Computed values

Formula	Functional	Remark	Mo-Br distance in the transition state (breaking bond) [Å]	Magnitude of the transition state's imaginary frequency (rigid slab) [cm-1]	Net Bader charge on the adsorbate in the transition state [e]	Zero-point correction to the forward barrier [eV]
the reaction MoO2Br2* → MoO2Br* + Br* on Mo(110)	rev-vdW-DF2	it probably has a faster way to split	3.84	40	-2.41	-0.01